r2SCAN+rVV10 predicts that the reaction Ga(C2H5)2* → GaC2H5* + H* + C2H4(g) (β-hydride elimination; the group's β H atom goes to a surface As atom that is two bonds from its site) at a threefold atom at the trench's edge and the dimer atom that it bears (Ga-H and As-Ga(C2H5)2) on otherwise clean GaAs(001)-β2(2×4) (2.55 nm² cell) has a d(H-As) of the new bond, product of 1.52 Å.